DFT results

## GeS, sheet, -0.5% biaxial strain in its plane
PBEsol+D3(BJ) results
remark: doubtful: it relaxed to a cell whose proportions differ from the given one's by over 8%
strain energy E$_s$: 0.588 meV/atom
average in-plane stress (tensile positive): -0.442 N/m

## SnMgO2 (P21/m), -1% biaxial strain in the (001) plane
GGA-PBEsol results
lattice parameter along the a axis: 4.930 Å
b: 3.481 Å
cell length c: 7.498 Å
mass per unit volume: 4.634 g/cm3
mean NN distance: 2.035 Å
shortest bond length from Sn to its first coordination sphere: 2.134 Å

## YInN$_2$ (Cm, No. 8), biaxially strained by +2.4% in the (010) plane
GGA-PBEsol results
average electron effective mass: 0.15 m_0

## lead selenide, free-standing 2D crystal, ε$_{biax}$ = +2.4% in plane
HSEsol results
theoretical VBM–CBM gap: 1.89 eV

## TlYTe2 (I4/mcm)
GGA-PBEsol results
E$_f$: -0.82 eV atom⁻¹

## TiMoC$_2$ (R$\bar{3}$m, No. 166), uniaxial strain ε = +1.2% along [0001]
r²SCAN results
cell volume per atom: 10.3 Å^3/atom

## ordered Cu$_3$Al$_{0.5}$Ga$_{0.5}$ (Pmm2, No. 25), under 15 GPa
r2SCAN+D3(BJ) results
theoretical VBM–CBM gap: 0.00 eV

## HfNbSe$_2$Te$_2$, free-standing 2D crystal
GGA-PBE results
remark: doubtful
workfunction: 4.81 eV